Simulation summary

crystal & space group & system & theory & remark & result \\
\hline
HfZrO4 & #7 & La_Zr–W_Hf, ordered alloy, lowest-energy configuration for each charge state & DFT-r2SCAN & the supercell may bias an open shell's anisotropy; not checked against measurements & P_min (q = 0), lowest principal value of the elastic dipole tensor P_ij (P > 0 for expansion) 9.5 eV; P_2 (q = 0), elastic dipole tensor eigenvalue with P_1 ≤ P_2 ≤ P_3 (positive for expansion) 11.8 eV; largest eigenvalue of the defect force-dipole tensor at charge 0 (positive when the defect expands the lattice) 17.6 eV \\
polar orthorhombic HfO2 & #29 & Ta_Hf–H_i, lowest formation energy configuration for each q & DFT-r2SCAN & the pair may not be bound; not checked against measurements & lowest principal elastic dipole moment at charge +2 and E_F = E_v (positive sign: defect expands the lattice) -8.1 eV; middle principal elastic dipole moment at charge +2, Fermi level at VBM (sign convention: positive expands the crystal) -1.2 eV; most positive principal value of the elastic dipole tensor for charge state +2, Fermi level pinned at the VBM (positive for an expansive defect) 3.5 eV \\
Si & - & As_Si–Se_Si, lowest formation energy configuration for each q & DFT-HSE06 & - & lowest principal elastic dipole moment at charge +1 and E_F = E_v (positive sign: defect expands the lattice) 0.9 eV; middle principal elastic dipole moment at charge +1, Fermi level at VBM (sign convention: positive expands the crystal) 0.9 eV; most positive principal value of the elastic dipole tensor for charge state +1, Fermi level pinned at the VBM (positive for an expansive defect) 13.8 eV \\
alpha-Al2O3 & R-3c & C on O's site next to Ge on Al's site, in its lowest form at each charge & DFT-HSE06 & the supercell may bias an open shell's anisotropy; not checked against measurements & lowest principal elastic dipole moment at charge +1 and E_F = E_v (positive sign: defect expands the lattice) 5.8 eV; middle principal elastic dipole moment at charge +1, Fermi level at VBM (sign convention: positive expands the crystal) 8.1 eV; most positive principal value of the elastic dipole tensor for charge state +1, Fermi level pinned at the VBM (positive for an expansive defect) 18.2 eV \\
zinc-blende InP & F-43m & Be on In's site next to Sn on In's site, in its lowest form at each charge & DFT-HSE06 & - & P_min (q = 0), lowest principal value of the elastic dipole tensor P_ij (P > 0 for expansion) -11.1 eV; P_2 (q = 0), elastic dipole tensor eigenvalue with P_1 ≤ P_2 ≤ P_3 (positive for expansion) -11.0 eV; largest eigenvalue of the defect force-dipole tensor at charge 0 (positive when the defect expands the lattice) -10.6 eV \\
wurtzite ZnO & P63mc & Li on Zn's site next to Li on Zn's site, in its lowest form at each charge & HSEsol & not checked against measurements & lowest principal elastic dipole moment at charge -1 and E_F = E_v (positive sign: defect expands the lattice) -3.8 eV; middle principal elastic dipole moment at charge -1, Fermi level at VBM (sign convention: positive expands the crystal) -3.4 eV; most positive principal value of the elastic dipole tensor for charge state -1, Fermi level pinned at the VBM (positive for an expansive defect) -2.8 eV \\
alpha-quartz SiO2 & P3221 & Hf on Si's site next to S on O's site, in its lowest form at each charge & DFT-r2SCAN & not checked against measurements & P_min (q = 0), lowest principal value of the elastic dipole tensor P_ij (P > 0 for expansion) 3.1 eV; P_2 (q = 0), elastic dipole tensor eigenvalue with P_1 ≤ P_2 ≤ P_3 (positive for expansion) 9.1 eV; largest eigenvalue of the defect force-dipole tensor at charge 0 (positive when the defect expands the lattice) 16.8 eV \\
AlN & - & S_N–Zn_Al, lowest formation energy configuration for each q & DFT-r2SCAN & not checked against measurements & lowest principal elastic dipole moment at charge +1 and E_F = E_v (positive sign: defect expands the lattice) 17.4 eV; middle principal elastic dipole moment at charge +1, Fermi level at VBM (sign convention: positive expands the crystal) 19.4 eV; most positive principal value of the elastic dipole tensor for charge state +1, Fermi level pinned at the VBM (positive for an expansive defect) 20.8 eV \\
zinc-blende BAs & - & Be_B–C_As, lowest formation energy configuration for each q & DFT-HSE06 & the pair may not be bound; not checked against measurements & lowest principal elastic dipole moment at charge -2 and E_F = E_v (positive sign: defect expands the lattice) -10.9 eV; middle principal elastic dipole moment at charge -2, Fermi level at VBM (sign convention: positive expands the crystal) -10.9 eV; most positive principal value of the elastic dipole tensor for charge state -2, Fermi level pinned at the VBM (positive for an expansive defect) -7.6 eV \\
C-type Y2O3 & - & Ca_Y–N_O, lowest formation energy configuration for each q & DFT-r2SCAN & the supercell may bias an open shell's anisotropy; not checked against measurements & lowest principal elastic dipole moment at charge +1 and E_F = E_v (positive sign: defect expands the lattice) -2.6 eV; middle principal elastic dipole moment at charge +1, Fermi level at VBM (sign convention: positive expands the crystal) 4.3 eV; most positive principal value of the elastic dipole tensor for charge state +1, Fermi level pinned at the VBM (positive for an expansive defect) 9.5 eV \\
monoclinic Ga2O3 & - & Hf_Ga–O_i, lowest formation energy configuration for each q & DFT-HSE06 & not checked against measurements & lowest principal elastic dipole moment at charge +1 and E_F = E_v (positive sign: defect expands the lattice) 13.8 eV; middle principal elastic dipole moment at charge +1, Fermi level at VBM (sign convention: positive expands the crystal) 17.4 eV; most positive principal value of the elastic dipole tensor for charge state +1, Fermi level pinned at the VBM (positive for an expansive defect) 20.1 eV \\
Nb & - & In_Nb–Vac_Nb, at the energy minimum of the migration path & DFT-r2SCAN & a rival form or path lies close; the same calculation in PBEsol missed its lab check & lowest principal elastic dipole moment (positive sign: defect expands the lattice) -7.8 eV; P_2, elastic dipole tensor eigenvalue with P_1 ≤ P_2 ≤ P_3 (positive for expansion) -3.9 eV; maximum eigenvalue of the elastic dipole tensor P_ij (positive = expansive) -3.9 eV \\
GaN & - & Ca_Ga–P_N, lowest formation energy configuration for each q & DFT-r2SCAN & not checked against measurements & lowest principal elastic dipole moment at charge +1 and E_F = E_v (positive sign: defect expands the lattice) 19.7 eV; middle principal elastic dipole moment at charge +1, Fermi level at VBM (sign convention: positive expands the crystal) 30.9 eV; most positive principal value of the elastic dipole tensor for charge state +1, Fermi level pinned at the VBM (positive for an expansive defect) 38.6 eV \\
monoclinic ZrO2 & #14 & Cl_O–Ge_Zr, lowest formation energy configuration for each q & DFT-r2SCAN & not checked against measurements & lowest principal elastic dipole moment at charge -1 and E_F = E_v (positive sign: defect expands the lattice) 5.5 eV; middle principal elastic dipole moment at charge -1, Fermi level at VBM (sign convention: positive expands the crystal) 14.5 eV; most positive principal value of the elastic dipole tensor for charge state -1, Fermi level pinned at the VBM (positive for an expansive defect) 24.5 eV \\
rutile SnO2 & #136 & N_i defect, at the energy minimum of the migration path & DFT-PBEsol & not checked against measurements & lowest principal elastic dipole moment at charge +3 and E_F = E_v (positive sign: defect expands the lattice) 6.9 eV; middle principal elastic dipole moment at charge +3, Fermi level at VBM (sign convention: positive expands the crystal) 14.3 eV; most positive principal value of the elastic dipole tensor for charge state +3, Fermi level pinned at the VBM (positive for an expansive defect) 17.3 eV \\
ZnSe & - & Vac_Zn–Vac_Zn, lowest formation energy configuration for each q & DD-r2SCAN & the pair may not be bound; not checked against measurements & lowest principal elastic dipole moment at charge -4 and E_F = E_v (positive sign: defect expands the lattice) -7.2 eV; middle principal elastic dipole moment at charge -4, Fermi level at VBM (sign convention: positive expands the crystal) -6.4 eV; most positive principal value of the elastic dipole tensor for charge state -4, Fermi level pinned at the VBM (positive for an expansive defect) -6.2 eV \\
MgO & Fm-3m & Sc on Mg's site next to a vacancy of Mg, in its lowest form at each charge & DD-r2SCAN & not checked against measurements & lowest principal elastic dipole moment at charge -1 and E_F = E_v (positive sign: defect expands the lattice) 5.5 eV; middle principal elastic dipole moment at charge -1, Fermi level at VBM (sign convention: positive expands the crystal) 6.7 eV; most positive principal value of the elastic dipole tensor for charge state -1, Fermi level pinned at the VBM (positive for an expansive defect) 7.2 eV \\